Computed values

| Formula | Symmetry | Case | Method | Remark | Mean nearest-neighbour distance [Å] | Film thickness measured between the outermost atomic centers [Å] | Shortest interatomic distance d_min [Å] |
|---|---|---|---|---|---|---|---|
| Au₂In₂Bi | Cmc2₁, orthorhombic | (100) slab, 8.6 Å film | DFT-r2SCAN | - | 2.815 | 7.331 | 2.747 |
| Mg₂InBi | Pmmn, orthorhombic | (100) slab, 13.3 Å film | DFT-r2SCAN | doubtful: the cells may differ in a second way, such as a distortion that only some of them made, so their differences needn't come from the stated change | 3.127 | 10.82 | 3.106 |